Computed values

Formula  Method  Magnetic moment per atom [μB per atom]  measured
cubic perovskite BiFeO3  DFT (PBE)  0.54  BiFeO3 (perovskite): saturation moment per atom = 0.01 μB (in a saturating field, 5 K, weak ferromagnetism of canted antiferromagnet, epitaxial film, SQUID magnetometry)